HSE06 hybrid DFT predicts that a neutral Cd vacancy (site 3 of 6) in CdS (P1, #1) (in the cadmium-rich limit, using a cell of 36 atoms) (remark: doubtful: it includes the strain energy of another functional's geometry) has an E_f of 5.30 eV.
rSCAN predicts that a neutral Al vacancy (next to 8 Al, 3 Nb and 1 Ti) in TiNbWAl9 (Cm, #8) (pure-element reservoirs, 36-atom supercell) (remark: doubtful: it includes the strain energy of another functional's geometry) has an E_f of 2.59 eV.
HSE06 hybrid DFT gives a neutral native Si interstitial in Sn2Si5CGe6 (P1, #1) (pure-element reservoirs, 28-atom supercell) (remark: doubtful: it includes the strain energy of another functional's geometry) an E_f of 0.58 eV.
r²SCAN+D3(BJ) predicts that a neutral Al interstitial in AlBrI2 (Cm) (36-atom cell, from the pure elements) has an E_f of 2.75 eV.